Q: What does r2SCAN meta-GGA give for an O atom (neighbours Ga at 2.08 Å (which has 6 O), In at 2.12 Å (6 O), Ga at 2.19 Å (5 O), In at 2.28 Å (6 O); 3.9 Å from the defect) at interstitial H (charge -1; as H on metal; nearest metals Ga at 1.7 Å, Ga at 1.9 Å, Ga at 2.8 Å, Ga at 2.9 Å and In at 3.3 Å) in amorphous multicomponent oxide with In, Ga and Zn cations in a mole ratio of 3:2:1 (remark: such values missed their lab check; a learned potential made the glass; usually not the lowest form at this charge)?
A: The quadrupole coupling C_Q of ¹⁷O is -1.73 MHz and the field-gradient asymmetry η is 0.82.

Task: estimate the HSE06-D3(BJ)//r²SCAN+rVV10 result for the etch step (*Ge)2(*GeCl)GeCl + F(g) → (*Ge)2GeClF + *GeCl• (F• breaking the Ge-Ge dimer bond) on Ge(100)-(2×1), with one Cl on each dimer atom (1.28 nm² cell) (remark: this method missed its lab check on barriers; a barrierless path may exist; a lower path may exist; any barrier to the etchant's arrival is left out; its electronic state is in doubt; semilocal DFT tends to lower or remove radicals' barriers; the saddle covers only a later part of the step).
Answer: activation barrier (from the start of the path) 0.12 eV and transition-state energy (relative to the separated reactants) -2.37 eV

Task: estimate the rev-vdW-DF2 result for cyclo[CCCHCHCH] adsorbed on Al/Cu-terminated θ-CuAl2(101).
Answer: net Bader charge on the adsorbate -1.99 e, work function change on adsorption (one adsorbate per 1.41 nm²) -0.10 eV and highest harmonic wavenumber of the adsorbate 3117 cm-1

Q: What does optB88-vdW//rev-vdW-DF2 give for SiHI2 adsorbed on (112)-oriented, Si-terminated tetragonal WSi2 after predeposition of 14.5 Si atoms per nm² (1.24 nm² of surface per periodic cell) (remark: the same calculation in rev-vdW-DF2 missed its lab check on clean surfaces; an adsorbed state may be short-lived; the search may have missed a lower arrangement of the layer)?
A: The formation energy (against HI(g), SiH4(g) and H2(g)) is -2.83 eV and the change in adsorption energy from the clean surface (positive if weaker) is -0.03 eV.

Task: estimate the r2SCAN meta-GGA result for GaSb (F-43m) with S on 3.12% of the Sb sites (5.5×10²⁰ cm⁻³) (periodic array of neutral dopants, at the undoped r2SCAN+rVV10 lattice) (remark: not checked against measurements).
Answer: change from spin-orbit coupling in the Fermi level's depth in the band (undoped host with as many electrons in rigid bands) -0.003 eV

Task: estimate the DD-RSH-CAM result for a Ru dopant on a Sc site in C-type O3Sc2 (8a site, CN = 6 (O), d_avg = 2.12 Å).
Answer: distance from the Ru atom to its nearest neighbour, O (charge 0) 2.08 Å, displacement of the Ru atom from the lattice site (charge 0) 0.00 Å, distance from the Ru atom to its nearest neighbour, O (charge -1) 2.18 Å, displacement of the Ru atom from the lattice site (charge -1) 0.00 Å, distance from the Ru atom to its nearest neighbour, O (charge -2) 2.25 Å and displacement of the Ru atom from the lattice site (charge -2) 0.01 Å

Task: estimate the HISS result for a near-interface In vacancy at Al2O3 on cation-terminated In0.5Ga0.5As(001) (6.4 Å into the In0.5Ga0.5As from interface 2, the lower cation-terminated (001) face of In0.5Ga0.5As against Al2O3, at a site bonded to 4 As) (remark: one site in one model; the defect moves or rebonds away from this site; the same calculation in HSE06 missed its lab check).
Answer: effective correlation energy U (charge +2) -0.85 eV, effective correlation energy U (charge +1) 0.99 eV, effective correlation energy U (charge 0) -0.55 eV and effective correlation energy U (charge -1) 0.01 eV

Task: estimate the r2SCAN meta-GGA result for a pair of substitutional copper (replacing rhodium) and interstitial carbon atoms in Rh in Fm-3m, cubic (108-site cell, d_pair = 2.01 Å, 4 host neighbors in common, CN(C–Rh) = 5) (remark: not checked against measurements).
Answer: binding energy (positive if they attract) 0.062 eV

Task: estimate the LAK on r²SCAN geometries result for an O atom (bonded to 3 In and 1 Ga; 2.54 Å from the defect) at an O vacancy holding two H (charge 0; as two H on metals; the missing O was bonded to 4 In; nearest metals In at 2.1 Å, In at 2.2 Å, In at 2.4 Å, In at 2.6 Å and In at 3.8 Å) in amorphous multicomponent oxide with In, Ga and Zn cations in a mole ratio of 3:1:1 (remark: such values missed their lab check; a learned potential made the glass; the structure isn't a minimum in HSE06).
Answer: quadrupole coupling C_Q of ¹⁷O 2.54 MHz

Task: estimate the DFT (PBEsol) result for the band of the symmetric C-H stretch of CH2 bonded to C and N (2 modes per cell) at the reacting site before the step O-H* + O-SiH2(NEt2)* → (O)2SiH2* + HNEt2 (earlier: SiH2(NEt2)2 binds at O-H and loses NEt2 as HNEt2) on amorphous InGaZnO4 slab bearing 6.9 OH per square nanometer of surface (cell covering 1.2 square nanometres) (remark: such values missed their lab check in r2SCAN+rVV10; one small patch, and a learned potential made the glass).
Answer: harmonic wavenumber (intensity-weighted mean) 2916 cm-1

Task: estimate the RPBE + harmonic transition-state theory on rescaled r²SCAN geometries and vibrations result for one oxygen atom introduced into the amorphous Hf41Si11N48 structure (neglecting quantum-mechanical tunneling, mean for the set of cells) (remark: not checked against measurements; an unconverged hop may be higher; the glass itself settled at a saddle, which makes this unsure; a most stable site has a host atom moved to another place, and a lower one may have been missed; for H in metallic glasses such barriers are mostly above the measured ones; a learned potential made the glass; may be off by several orders of magnitude).
Answer: log10 of the diffusivity in m²/s (25 °C) -48.2, log10 of the diffusivity in m²/s (100 °C) -39.8 and log10 of the diffusivity in m²/s (400 °C) -24.9

Q: What does RPBE//rev-vdW-DF2 give for Ni(CH2CHCH2)Cp adsorbed on Ni/Si-terminated NiSi(111) precovered with 2.6 N(CH3)2 per nm² (1.16 nm² of surface per periodic cell) (remark: the same calculation in rev-vdW-DF2 missed its lab check on clean surfaces)?
A: The formation energy (against Ni(CH2CHCH2)Cp(g)) is 1.04 eV.